Calculated properties

Calculations on cubic MgNiSn in F-43m with r²SCAN yield a wavelength (dip in reflectance) of 410 nm and a reflectance (dip in reflectance) of 31 %.
With r²SCAN, we obtain for orthorhombic Mg3RhGa2 in Immm a wavelength (dip in reflectance) of 440 nm and a reflectance (dip in reflectance) of 48 %.
With r²SCAN, we obtain for Ni2ZnIn in Fm-3m a wavelength (dip in reflectance) of 460 nm and a reflectance (dip in reflectance) of 24 %.
With r²SCAN+rVV10, we obtain for orthorhombic Ba2SbS3 in Immm a wavelength (dip in reflectance) of 470 nm and a reflectance (dip in reflectance) of 17 %.
With r²SCAN, we obtain for hexagonal Nb4AuB2S in P-6m2 a wavelength (dip in reflectance) of 530 nm and a reflectance (dip in reflectance) of 42 %.
With r²SCAN, we obtain for tetragonal Ru2HfSn in P4/mmm a wavelength (dip in reflectance) of 490 nm and a reflectance (dip in reflectance) of 43 %.
Calculations on MgAg3ZnAl in Cmcm with r²SCAN yield a wavelength (dip in reflectance) of 470 nm and a reflectance (dip in reflectance) of 67 %.
Calculations on orthorhombic Y6Ag5Ga in Cmmm with r²SCAN yield a wavelength (dip in reflectance) of 420 nm and a reflectance (dip in reflectance) of 33 %.
With r²SCAN, we obtain for Cu12ZnGe3 in P4/mmm a wavelength (dip in reflectance) of 400 nm and a reflectance (dip in reflectance) of 43 %.
Calculations on tetragonal PdBi4 in P4/nbm with r²SCAN+rVV10 yield a wavelength (dip in reflectance) of 700 nm and a reflectance (dip in reflectance) of 63 %.
With r²SCAN, we obtain for Ca2Cu4GaGe3 in P-4m2 a wavelength (dip in reflectance) of 440 nm and a reflectance (dip in reflectance) of 34 %.
With r²SCAN+rVV10, we obtain for monoclinic La4BiTeSe2 in P2/m a wavelength (dip in reflectance) of 720 nm and a reflectance (dip in reflectance) of 19 %.
With r²SCAN, we obtain for Sr2Pd7ZnP3 in I-4m2 a wavelength (dip in reflectance) of 650 nm and a reflectance (dip in reflectance) of 48 %.
Calculations on rhombohedral SrAg3Se3 in R-3 with r²SCAN+rVV10 yield a wavelength (dip in reflectance) of 730 nm and a reflectance (dip in reflectance) of 3 %.
With r²SCAN, we obtain for MgPdAs in P4/nmm a wavelength (dip in reflectance) of 580 nm and a reflectance (dip in reflectance) of 17 %.
Calculations on trigonal Cs3PdAu2Br9 in P-3m1 with r²SCAN+rVV10 yield a wavelength (dip in reflectance) of 520 nm and a reflectance (dip in reflectance) of 10 %.
With r²SCAN, we obtain for LaMg4Ni2 in P42/mnm a wavelength (dip in reflectance) of 600 nm and a reflectance (dip in reflectance) of 61 %.
Calculations on ScRuZn4 in F-43m with r²SCAN yield a wavelength (dip in reflectance) of 400 nm and a reflectance (dip in reflectance) of 55 %.
Calculations on orthorhombic YAuTe2 in Amm2 with r²SCAN+rVV10 yield a wavelength (dip in reflectance) of 420 nm and a reflectance (dip in reflectance) of 30 %.
Calculations on Ba2Ca in R-3m with r²SCAN yield a wavelength (dip in reflectance) of 540 nm and a reflectance (dip in reflectance) of 56 %.
Calculations on tetragonal Sc4TiN4 in I4/m with r²SCAN yield a wavelength (dip in reflectance) of 580 nm and a reflectance (dip in reflectance) of 21 %.
Calculations on tetragonal V3Ga in P4/mmm with r²SCAN yield a wavelength (dip in reflectance) of 480 nm and a reflectance (dip in reflectance) of 54 %.
With r²SCAN, we obtain for rhombohedral CaNi2Sn in R-3m a wavelength (dip in reflectance) of 610 nm and a reflectance (dip in reflectance) of 38 %.
With r²SCAN, we obtain for hexagonal YAuIn in P-62m a wavelength (dip in reflectance) of 510 nm and a reflectance (dip in reflectance) of 44 %.
Calculations on tetragonal BaZnBiAs in I4/mmm with r²SCAN+rVV10 yield a wavelength (dip in reflectance) of 550 nm and a reflectance (dip in reflectance) of 26 %.
Calculations on NaBa3Si23 in Pm-3n with r²SCAN yield a wavelength (dip in reflectance) of 620 nm and a reflectance (dip in reflectance) of 27 %.
Calculations on Sc2CoRu in Fm-3m with r²SCAN yield a wavelength (dip in reflectance) of 400 nm and a reflectance (dip in reflectance) of 40 %.
Calculations on cubic LaYAuZn in F-43m with r²SCAN yield a wavelength (dip in reflectance) of 540 nm and a reflectance (dip in reflectance) of 46 %.
Calculations on monoclinic Mg2NiZn2 in C2/c with r²SCAN yield a wavelength (dip in reflectance) of 600 nm and a reflectance (dip in reflectance) of 65 %.
Calculations on Ti5MnIr4 in P4/mmm with r²SCAN yield a wavelength (dip in reflectance) of 720 nm and a reflectance (dip in reflectance) of 53 %.
Calculations on monoclinic Ag3SeS in C2/m with r²SCAN yield a wavelength (dip in reflectance) of 520 nm and a reflectance (dip in reflectance) of 20 %.
With r²SCAN, we obtain for hexagonal HoIrIn in P-62m a wavelength (dip in reflectance) of 530 nm and a reflectance (dip in reflectance) of 45 %.